HfVB₄ in Immm
functional: r2SCAN
interband part of Im ε(ω) at a photon energy of 0.5 eV: 29
interband part of Im ε(ω) at a photon energy of 0.75 eV: 31
interband part of Im ε(ω) at a photon energy of 1 eV: 26
interband part of Im ε(ω) at a photon energy of 1.25 eV: 24
interband part of Im ε(ω) at a photon energy of 1.5 eV: 23
interband part of Im ε(ω) at a photon energy of 2 eV: 18